clean monoclinic HfO2(-111) slab, surface Hf atom (bonded to 6 O, and to O of the adsorbate; 1.1 Å below the adsorbate-free surface's top heavy atom; one of 3 alike) beside the adsorbed product of the step Ti(OiPr)4 → Ti(OiPr)3* + OiPr*, coverage = 0.76/nm2
functional: r²SCAN+rVV10
remark: the product may have lower forms
shortest Hf–O bond length: 2.06 Å
longest Hf-O bond distance: 2.21 Å
Hf–O bond length to the adsorbate: 2.25 Å